1. NiRuPt4 (P3m1): DFT (r2SCAN) bulk modulus B 259 GPa
2. triclinic NiGa3V4O16 (No. 2): r2SCAN+U bulk modulus B 106 GPa